{"compound": "RuCl2(CO)3 adsorbed on Ru(0001) precovered with 23.9 B per nm²", "system": "1.59 nm² cell", "method": "RPBE//rev-vdW-DF2", "remark": "the same calculation in rev-vdW-DF2 missed its lab check on clean surfaces; an adsorbed state may be short-lived; it may split as it lands; the search may have missed a lower arrangement of the layer; the clean surface's cell may differ in width", "coverage-induced change in adsorption energy from the clean surface (positive if weaker) [eV]": 1.19}
{"compound": "HCHO on Mo(110) precovered with 1.7 ethylbenzene molecules per nm²", "system": "1.75 nm² cell, PhEt: ethylbenzene", "method": "r2SCAN+rVV10//rev-vdW-DF2", "remark": "the same calculation in rev-vdW-DF2 missed its lab check on clean surfaces; the search may have missed a lower arrangement of the layer; the clean surface's cell may differ in width", "coverage-induced change in adsorption energy from the clean surface (positive if weaker) [eV]": 0.02}
{"compound": "CH3 adsorbed on Ir(111) precovered with 1.9 acac per nm²", "system": "1.61 nm² cell, acac: acetylacetonate", "method": "r2SCAN+rVV10//rev-vdW-DF2", "remark": "the same calculation in rev-vdW-DF2 missed its lab check on clean surfaces; the clean surface's cell may differ in width", "coverage-induced change in adsorption energy from the clean surface (positive if weaker) [eV]": 0.02}